Simulation summary

Task: estimate the r2SCAN shifted to the HSE06 gap result for K2SrP2O7 in P21/c.
Answer: n (λ = 589 nm, E at 24° to c) 1.56, nb(589 nm) 1.57 and index of refraction at 39° to the a-axis for a wavelength of 589 nm 1.58